Computed values

With r²SCAN, we obtain for Mg on Si's site next to N on O's site in α-quartz SiO2 in P3221 (charge -1, C1 symmetry, atom: the defect's N, with 1 Si and 1 Mg as neighbours) a bond angle Si-N-Mg of 140 degrees.

With HSE06-D3(BJ)//r²SCAN+rVV10, we obtain for the reaction O-[C5H13O2Si]* + Hf(NMe2)4 → O-Hf(NMe2)3* + [C5H13O2Si]NMe2 (Hf(NMe2)4 = tetrakis(dimethylamido)hafnium) at a full inhibitor layer of trimethoxy(propyl)silane (bound by Si(nPr)(OMe)3 + H* → SiC5H13O2* + CH4O; 1.6 per nm²), less one molecule per cell, on amorphous Ta2O5 with 4.7×10¹⁴ OH/cm² (1.27 nm² cell) (remark: not checked against measurements; from a constrained structure, not a true saddle; one patch of a glass that a learned potential made; other bonds change too; the slab has a lower form) a transition-state energy (relative to the separated reactants) of 0.46 eV.